Calculated properties

Compound	Symmetry	System	Method	Remark	Result
Ni4VO8	#160	-	r2SCAN	-	volume 10.3 Å³/atom
BaTiO3	#20	(010) surface	r2SCAN	-	surface energy 0.86 J/m2
NaNiAsO4	R-3	-	r2SCAN+U+rVV10	-	volume 13.2 Å³/atom
CaPm31N31S	#2	-	HSE06	4f levels left out	calculated band gap 0.74 eV